Calculated properties

PBEsol predicts that Pt9Al2In in P-3m1, #164 has a density of states N(E) averaged over approximately EF ± 0.4 eV of 0.615 states/eV per atom, a Voigt–Reuss–Hill shear modulus of 91.21 GPa, an E_VRH of 243.4 GPa, an elastic stiffness c11 of 378.5 GPa, an elastic stiffness c12 of 183.2 GPa and an elastic stiffness c13 of 170.8 GPa.

r²SCAN gives NbSnS4 in C2/m, #12 a density of states N(E) averaged over approximately EF ± 0.4 eV of 0.350 states/eV per atom.

HSEsol predicts that Sr2Pt2Si5Ge in Amm2 has a density of states N(E) averaged over approximately EF ± 0.4 eV of 0.246 states/eV per atom and a SrPtGe3–SrPtSi3 mixing energy (I4mm endmembers as reference) of -0.309 meV/atom.

HSE06 predicts that NbV3Ni8 in Immm, #71 (-0.5% (001) biaxial strain) has a density of states N(E) averaged over approximately EF ± 0.4 eV of 0.362 states/eV per atom, an energy relative to the unstrained structure of 0.847 meV/atom and an average of the two in-plane principal stresses (tension taken as positive) of -2.413 GPa.

HSE12s gives Zr2S in P-3m1, #164 a density of states N(E) averaged over approximately EF ± 0.4 eV of 0.328 states/eV per atom.

LDA predicts that Pd3NaAg2O6 in P2/m, #10 has a density of states N(E) averaged over approximately EF ± 0.4 eV of 0.420 states/eV per atom.

r²SCAN predicts that HfTi2InC in P4/mmm, #123 has a density of states N(E) averaged over approximately EF ± 0.4 eV of 0.695 states/eV per atom.

BEEF-vdW predicts that V2CrMo2 in I4mm, #107 has a density of states N(E) averaged over approximately EF ± 0.4 eV of 0.739 states/eV per atom and a V2Cr3–V2Mo3 mixing energy (I4/mmm endmembers as reference) of 25.45 meV/atom.

HSE06 gives WMoAgAl9 in P312, #149 a density of states N(E) averaged over approximately EF ± 0.4 eV of 0.364 states/eV per atom.

HSE06 gives BaCuCrAs2 in I-4m2, #119 a density of states N(E) averaged over approximately EF ± 0.4 eV of 0.279 states/eV per atom, a spin polarization near the Fermi level of 90.51 % and a maximum spin magnetic moment on a single atom of 3.482 μB.

PBEsol predicts that Ag4O3 in I41/amd, #141 has a density of states N(E) averaged over approximately EF ± 0.4 eV of 0.420 states/eV per atom.

PBEsol gives Ag4Cu in Fmmm, #69 a density of states N(E) averaged over approximately EF ± 0.4 eV of 0.266 states/eV per atom.

r²SCAN-L gives B2 VRu a density of states N(E) averaged over approximately EF ± 0.4 eV of 1.679 states/eV per atom.

HSE06 predicts that Ti3Co2IrAl6 in Cmmm, #65 has a density of states N(E) averaged over approximately EF ± 0.4 eV of 0.426 states/eV per atom, a Voigt–Reuss–Hill shear modulus of 100.9 GPa, an E_VRH of 248.3 GPa, a highest Γ-point phonon frequency of the simulation cell of 388.9 1/cm, a TiCoAl2–TiIrAl2 mixing energy (P4/mmm endmembers as reference) of -2.890 meV/atom and a Poisson's ratio (Voigt–Reuss–Hill average) of 0.230.

TM gives Ti2Ta4CN5 in P3m1, #156 a density of states N(E) averaged over approximately EF ± 0.4 eV of 0.414 states/eV per atom, a spin polarization near the Fermi level of 4.37 % and a maximum spin magnetic moment on a single atom of 0.560 μB.

LDA predicts that ZrTa2SiC2 in P63mc, #186 (constrained to the ZrTa2AlC2 lattice) has a density of states N(E) averaged over approximately EF ± 0.4 eV of 0.383 states/eV per atom.

PBEsol+U gives paramontroseite VO2 (+2.4% (010) biaxial strain) a density of states N(E) averaged over approximately EF ± 0.4 eV of 0.113 states/eV per atom, a spin polarization near the Fermi level of 99.97 % and a maximum spin magnetic moment on a single atom of 1.089 μB.

SOGGA11 gives Ni2PdSn in P4/mmm, #123 a density of states N(E) averaged over approximately EF ± 0.4 eV of 0.956 states/eV per atom.

r²SCAN gives Sc2Mn2Ni3Rh in Fmmm, #69 a density of states N(E) averaged over approximately EF ± 0.4 eV of 0.415 states/eV per atom, a spin polarization near the Fermi level of -29.31 %, a highest Γ-point phonon frequency of the simulation cell of 288.8 1/cm, a maximum spin magnetic moment on a single atom of 3.966 μB and a ScMnRh2–ScMnNi2 mixing energy (P4/mmm endmembers as reference) of -11.99 meV/atom.

HSE06 gives Sr2Ni2In5Sn in C2, #5 a density of states N(E) averaged over approximately EF ± 0.4 eV of 0.397 states/eV per atom.

PBEsol predicts that PdGaSn in F-43m, #216 has a density of states N(E) averaged over approximately EF ± 0.4 eV of 0.356 states/eV per atom and a highest Γ-point phonon frequency of the simulation cell of 184.4 1/cm.

HSE06 predicts that ZrNbVN3 in P6322 has a density of states N(E) averaged over approximately EF ± 0.4 eV of 0.289 states/eV per atom, a spin polarization near the Fermi level of -35.99 % and a maximum spin magnetic moment on a single atom of 1.556 μB.

PBEsol predicts that V3Mn6ZnCd2 in Cmmm, #65 (remark: doubtful) has a density of states N(E) averaged over approximately EF ± 0.4 eV of 0.669 states/eV per atom, a spin polarization near the Fermi level of -32.87 %, a Voigt–Reuss–Hill shear modulus of 76.60 GPa, an E_VRH of 196.1 GPa, a highest Γ-point phonon frequency of the simulation cell of 297.5 1/cm and a maximum spin magnetic moment on a single atom of 2.044 μB.

PBEsol predicts that Ti4In in Immm, #71 has a density of states N(E) averaged over approximately EF ± 0.4 eV of 1.309 states/eV per atom.